Calculated properties

With r2SCAN with independent particles and HSEsol's gap, where absorption reaches 1 per μm, we obtain for HgZnSi2As4 (Pc) (gap: own, wavelength: 1064, thickness: 500) a photon energy at which the absorption coefficient reaches 1 μm⁻¹ of 1.74 eV. Calculations on Ba2PrAsS2 (I4/mmm) with r2SCAN+rVV10 with independent particles and HSE06's gap, where absorption reaches 1 per μm (remark: by direct transitions alone, 0.06 eV above the indirect gap) yield a photon energy at which the absorption coefficient reaches 1 μm⁻¹ of 0.56 eV. With r2SCAN with independent particles and HSE06's gap, where absorption reaches 1 per μm, we obtain for lanthanum titanium oxynitride (LaTiO2N) (I212121) (gap: HSE06, wavelength: 589, thickness: 500) (remark: by direct transitions alone, 0.03 eV above the indirect gap) a photon energy at which the absorption coefficient reaches 1 μm⁻¹ of 2.32 eV. With r2SCAN with independent particles and G0W0's gap, where absorption reaches 1 per μm, we obtain for Ta2O3Cl3 (Amm2) (gap: G0W0, wavelength: 428, thickness: 500) (remark: by direct transitions alone, 0.69 eV above the indirect gap) a photon energy at which the absorption coefficient reaches 1 μm⁻¹ of 2.94 eV. With r2SCAN with independent particles and HSE06's gap, where absorption reaches 1 per μm, we obtain for Tl11Nb3O12(TeO3) (R3) (remark: by direct transitions alone, 0.20 eV above the indirect gap) a photon energy at which the absorption coefficient reaches 1 μm⁻¹ of 3.48 eV. With r2SCAN with independent particles and G0W0's gap, where absorption reaches 1 per μm, we obtain for the indium tungsten oxide InWO4 (C2/m) (remark: by direct transitions alone, 0.36 eV above the indirect gap) a photon energy at which the absorption coefficient reaches 1 μm⁻¹ of 2.46 eV. Calculations on the yttrium molybdenum oxide YMoO3 (Pnma) (gap: HSE06, wavelength: 633, thickness: 200) with r2SCAN+U with independent particles and HSE06's gap, where absorption reaches 1 per μm (remark: 0.30 eV above the gap) yield a photon energy at which the absorption coefficient reaches 1 μm⁻¹ of 3.16 eV. With r2SCAN with independent particles and G0W0's gap, where absorption reaches 1 per μm, we obtain for LiLuMg18Se16S4 (P3m1) (gap: G0W0, wavelength: 490, thickness: 500) (remark: by direct transitions alone, 2.89 eV above the indirect gap) a photon energy at which the absorption coefficient reaches 1 μm⁻¹ of 4.56 eV.